DFT results

With DFT-PBEsol, we obtain for the (10-10) facet of Nb2N3 (P-3m1, no. 164) (t_film = 5.2 Å) a calculated band gap of 0.00 eV.
Calculations on W3S4Se2 (Cm, no. 8) with HSE06@PBE yield a calculated band gap of 1.33 eV.